r2SCAN predicts that cubic GeMg4O8Sn [F-43m, no. 216] has a density of 4.640 g/cm^3, an average nearest-neighbor distance ⟨dNN⟩ of 1.920 Å, a cell parameter a of 8.417 Å, a mean Ge–neighbor distance (4 nearest neighbors) of 1.806 Å and a mean Sn–neighbor distance (4 nearest neighbors) of 1.950 Å.